Crystal & Symmetry & Functional & Result \\
\hline
LiNaSe & Pnma, No. 62 & DFT-r2SCAN & elastic constant (C11) 67.8 GPa; elastic constant (C12) 15.9 GPa; elastic constant (C13) 15.8 GPa; elastic constant (C22) 70.0 GPa; elastic constant (C23) 24.6 GPa; elastic constant (C33) 52.5 GPa \\
Ag$_{2}$Al$_{6}$Ba & P4/mmm, No. 123 & DFT-r2SCAN & elastic constant (C11) 122 GPa; elastic constant (C12) 14.7 GPa; elastic constant (C13) 49.0 GPa; elastic constant (C33) 103 GPa; elastic constant (C44) 54.3 GPa; elastic constant (C66) 2.5 GPa \\
La$_{3}$MgO$_{12}$Ti$_{4}$ & P1, No. 1 & r²SCAN+U & elastic constant (C45) -4.7 GPa; elastic constant (C46) 0.9 GPa; elastic constant (C56) -3.7 GPa \\
ZnZr$_{3}$ & P4/mmm, No. 123 & DFT-r2SCAN & elastic constant (C11) 147 GPa; elastic constant (C12) 63.9 GPa; elastic constant (C13) 89.4 GPa; elastic constant (C33) 117 GPa; elastic constant (C44) 71.8 GPa; elastic constant (C66) 36.1 GPa \\
AuF$_{4}$Li & C2/c, No. 15 & DFT-r2SCAN & elastic constant (C46) 3.5 GPa \\
Ag$_{3}$F$_{8}$In & P1, No. 1 & DFT-r2SCAN & elastic constant (C11) 30.9 GPa; elastic constant (C12) 25.4 GPa; elastic constant (C13) 24.8 GPa; elastic constant (C22) 51.6 GPa; elastic constant (C23) 33.6 GPa; elastic constant (C33) 84.2 GPa \\
Ca$_{10}$O$_{24}$P$_{6}$Se & P-3, No. 147 & DFT-r2SCAN & elastic constant (C15) -1.7 GPa \\
Al$_{2}$Cu$_{2}$HfPd$_{2}$Ti & P-4m2, No. 115 & DFT-r2SCAN & elastic constant (C11) 244 GPa; elastic constant (C12) 89.5 GPa; elastic constant (C13) 146 GPa; elastic constant (C33) 188 GPa; elastic constant (C44) 77.7 GPa; elastic constant (C66) 21.8 GPa \\